First-principles data

DFT (PBEsol) gives Ni substituting for Ru at the Σ5 (210)[001] symmetric tilt grain boundary in RuAl with the CsCl structure (1.19 nm² per solute atom) (remark: not checked against measurements) an E_seg at the most stable segregation site, relative to a substitutional site in bulk RuAl (negative if bound) of 0.05 eV.